Computed values

With transition-state theory on r2SCAN+rVV10 (no better than guessing on published processes), we obtain for the initial uptake of bis(cyclopentadienyl)dihydridomolybdenum with no inhibitor on clean (111) surface of copper in comparison with amorphous SiO2 bearing 4.1 OH per square nanometer (precursor at 10 Pa) (remark: this method missed its lab check on sticking probabilities; first steps on ideal surfaces, not a film's selectivity; one patch of a glass that a learned potential made; the slab has a lower form; this approach missed its lab check on selectivity; uptake on Cu(111) may be too high; uptake on SiO2 may be too high) a base-10 logarithm of the uptake rate on Cu(111) relative to SiO2 at 350 °C of 6.5.